Simulation summary

* gas-phase ligand exchange SiH2I2 + SiH2I2 → SiHI3 + SiH3I: transition-state theory with Eckart tunneling on CCSD(T)//ωB97X-D3(BJ) (remark: not checked against measurements; its basis overbinds saddles with such heavy atoms, so the barrier is probably too low) log₁₀ of the second-order rate constant (cm³ molecule⁻¹ s⁻¹) in the infinite-pressure limit at 100 °C -39.4, log₁₀ of the second-order rate constant (cm³ molecule⁻¹ s⁻¹) in the infinite-pressure limit at 200 °C -34.3, log₁₀ of the second-order rate constant (cm³ molecule⁻¹ s⁻¹) in the infinite-pressure limit at 300 °C -30.9, log₁₀ of the second-order rate constant (cm³ molecule⁻¹ s⁻¹) in the infinite-pressure limit at 400 °C -28.6
* monoclinic As2Te3, interstitial Mn: r2SCAN+rVV10 with HSE06 band edges (remark: a lower state may be missing; this method missed its lab check on levels) zero-phonon line energy E_ZPL for capture of a hole by the defect with charge 0 0.47 eV